First-principles data

- (110)-oriented intermetallic CrZn4 surface [#87], t_film = 12.6 Å: hybrid DFT (HSE06) WF 3.97 eV
- (100)-oriented intermetallic Mn4RhCo3 surface [#139], t_film = 4.0 Å: PBEsol+SOC WF 4.07 eV
- LaPdZn2Si [Imm2], (100) surface, 8.5 Å film: DFT (r2SCAN) WF 3.36 eV
- Pt5In, (010) film, about 8 Å thick ({110} on the underlying cubic axes): HISS WF 5.31 eV
- (10-10)-oriented Zr6SiSb2 surface [#189], t_film = 13.0 Å: optPBE-vdW WF 3.94 eV
- K2N2Cl, (010) surface slab, approximately 8 Å thick, indexed in the ordered unit cell, with Cs on the outermost K sites: MS-PBEl WF 1.07 eV
- (110)-oriented intermetallic Y3Cu surface [#123], t_film = 4.9 Å: DFT-LDA WF 2.33 eV
- intermetallic Co2PtNi2, (110) surface slab, approximately 7 Å thick, indexed in the ordered unit cell, with Pd on the outermost Pt sites: DFT (r2SCAN) WF 4.63 eV
- platinum tin vanadium selenide PtSn2V2Se10 [#8], nanosheet, 1L nanosheet: hybrid DFT (HSE06) (remark: not the ground state; doubtful: this k-mesh is coarse for a metal) WF 6.02 eV
- (010)-oriented intermetallic BaCu2Ga5 surface [#71], t_film = 14.2 Å: hybrid DFT (HSE06) WF 3.91 eV
- (001)-oriented intermetallic Ti2WCu4Al surface [#11], t_film = 11.3 Å: rev-vdW-DF2 WF 3.77 eV
- TiNiGe [Pnma], (010) surface, 7.4 Å film: DFT (PBEsol) WF 4.49 eV